Task: estimate the r2SCAN ΔSCF on r2SCAN+rVV10 geometries result for a Cl atom (in Cl3Hf; bonded to Hf; one of 2 alike) of the adsorbed product of the step HfCl4 → HfCl3* + Cl* on clean (111) surface of platinum (at a coverage of 0.94/nm²) (remark: its lab check passed, but had no case like this; the program warned about the relaxation's electronic state; the product may have lower forms).
Answer: Cl 2p3/2 core-electron binding energy (CEBE) from E$_F$ on a scale anchored to one measured line 197.93 eV

Q: What does PBEsol ΔSCF on r2SCAN+rVV10 geometries give for a Cl atom (in Cl2Si; bonded to Si; one of 2 alike) of reacted Si2Cl6 (split into 2 × Cl2Si (on Rh) and 2 × Cl (on Rh)) on bare Rh(111) (coverage 1.01 per nm²) (remark: its lab check passed, but had no case like this; other products may be lower)?
A: The Cl 2p3/2 core-electron binding energy (CEBE) from E$_F$ on a scale anchored to one measured line is 198.91 eV.

Task: estimate the r2SCAN ΔSCF on r2SCAN+rVV10 geometries result for a Cl atom (in CH3Cl3Mo; bonded to Mo; one of 3 alike) of the adsorbed product of the step O-MoCl4* + AlMe3 → O-MoMeCl3* + AlMe2Cl (earlier: MoCl5 binds at O-H and loses Cl as HCl) on α-cristobalite SiO2(101) with 4.9 single silanols per nm² (coverage 0.61 per nm²) (remark: its lab check passed, but had no case like this; the product may have lower forms).
Answer: Cl 2p3/2 binding energy (referenced to the vacuum level of the adsorbate-free surface, calibrated to one measured line) 204.76 eV

Task: estimate the r2SCAN ΔSCF on r2SCAN+rVV10 geometries result for a Cl atom (bonded to Ti and Si of the surface) of reacted Si2Cl6 (split into Cl2Si2 (on Si and Ti), 3 × Cl (on Ti) and Cl (on Si and Ti)) on bare C54-TiSi2(001) (coverage 0.64 per nm²) (remark: its lab check passed, but had no case like this; the thin slab distorts; the surface is metastable, as it has a lower form; other products may be lower).
Answer: Cl 2p3/2 core-electron binding energy (CEBE) from E$_F$ on a scale anchored to one measured line 198.32 eV

Q: What does r2SCAN ΔSCF on r2SCAN+rVV10 geometries give for a Cl atom (bonded to Mo, and to Cu of the surface; one of 2 alike) of intact adsorbed MoOCl4 on clean (111) surface of copper (at a coverage of 1.14/nm²) (remark: its lab check passed, but had no case like this; at best metastable, as a reacted form is lower)?
A: The Cl 2p3/2 core-electron binding energy (CEBE) from E$_F$ on a scale anchored to one measured line is 198.50 eV.

Q: What does PBEsol ΔSCF on r2SCAN+rVV10 geometries give for a Cl atom (in ClMoO2; bonded to Mo) of reacted MoO2Cl2 (split into ClMoO2 (on Ge and Si) and Cl (on Si)) on clean Si$_{0.5}$Ge$_{0.5}$(100)-p(2×2) with buckled dimers (at a coverage of 0.82/nm²) (remark: its lab check passed, but had no case like this; one random arrangement of the alloy; other products may be lower; less sure, as electrons probably drifted into a level that the hole pulls down)?
A: The Cl 2p3/2 binding energy (referenced to the vacuum level of the adsorbate-free surface, calibrated to one measured line) is 203.95 eV.

Task: estimate the PBEsol ΔSCF on r2SCAN+rVV10 geometries result for a Cl atom (bonded to Al of the surface) of reacted BCl3 (split into BCl2 (on Al and N) and Cl (on Al)) on bare AlN(10$\bar{1}$0) surface (at a coverage of 1.08/nm²) (remark: its lab check passed, but had no case like this; other products may be lower).
Answer: Cl 2p3/2 binding energy (referenced to the vacuum level of the adsorbate-free surface, calibrated to one measured line) 203.02 eV

Q: What does r2SCAN ΔSCF on r2SCAN+rVV10 geometries give for a Cl atom (in Cl3Si; bonded to Si, and to Ir of the surface) of reacted SiCl4 (split into Cl3Si (on Ir and O) and Cl (on Ir)) on Ir(111), with a quarter layer of O in fcc hollows (2×2) (coverage 0.98 per nm²) (remark: its lab check passed, but had no case like this; other products may be lower)?
A: The Cl 2p3/2 core-electron binding energy (CEBE) from E$_F$ on a scale anchored to one measured line is 199.36 eV.

Task: estimate the r2SCAN ΔSCF on r2SCAN+rVV10 geometries result for a Cl atom (bonded to Si and Co of the surface) of reacted HfCl4 (split into Cl3Hf (on Co and Si) and Cl (on Co and Si)) on Si-terminated bare CoSi$_2$(111) surface (outermost trilayer Si-Co-Si) (at a coverage of 0.91/nm²) (remark: its lab check passed, but had no case like this; other products may be lower).
Answer: Cl 2p3/2 core-electron binding energy (CEBE) from E$_F$ on a scale anchored to one measured line 198.83 eV

Q: What does PBEsol ΔSCF on r2SCAN+rVV10 geometries give for a Cl atom (bonded to 3 Ru of the surface) of reacted BCl3 (split into BCl2 (on O and Ru) and Cl (on Ru)) on Ru(0001), with a quarter layer of O in hcp hollows (2×2) (coverage 0.99 per nm²) (remark: its lab check passed, but had no case like this; other products may be lower)?
A: The Cl 2p3/2 core-electron binding energy (CEBE) from E$_F$ on a scale anchored to one measured line is 198.90 eV.

Task: estimate the r2SCAN ΔSCF on r2SCAN+rVV10 geometries result for a Cl atom (bonded to Si, and to Al of the surface) of intact adsorbed SiH2Cl2 on amorphous Al$_2$O$_3$ surface at a coverage of 7.2 F atoms per nm² (at a coverage of 0.90/nm²) (remark: its lab check passed, but had no case like this; one small patch, and a learned potential made the glass; the surface is metastable, as it has a lower form).
Answer: Cl 2p3/2 binding energy (referenced to the vacuum level of the adsorbate-free surface, calibrated to one measured line) 206.86 eV

Q: What does PBEsol ΔSCF on r2SCAN+rVV10 geometries give for a Cl atom (bonded to In of the surface; accepting an H bond from O) of reacted SiMe3Cl (split into C3H9Si (on O) and Cl (on In)) on amorphous InGaZnO$_4$ surface with OH at an areal density of 6.9 nm⁻² (at a coverage of 0.86/nm²) (remark: its lab check passed, but had no case like this; one small patch, and a learned potential made the glass; the surface is metastable, as it has a lower form; other products may be lower)?
A: The Cl 2p3/2 binding energy (referenced to the vacuum level of the adsorbate-free surface, calibrated to one measured line) is 203.54 eV.